Simulation summary

r²SCAN+rVV10 gives rhombohedral Bi(01-12)/tetragonal PdS(001) a minimum distance across the interface d_min of 2.59 Å and a dipole potential step across the interface of -1.38 eV.